Simulation summary

Formula; Case; Method; Remark; Intensity-weighted band center in the harmonic approximation [cm-1]; Harmonic frequency with H replaced by D [cm-1]
bare α-quartz SiO2(0001), closed by siloxane bridges; "band of the umbrella of CH3 bonded to N (mixed with the antisymmetric deformation of CH3 bonded to N; 2 modes per cell) at the reacting site after the step SiMe3(NMe2) → SiMe3* + NMe2*, 1.4 nm² supercell"; r2SCAN+rVV10; "such values missed their lab check in r2SCAN+rVV10; the product may have lower forms"; 1459; 1121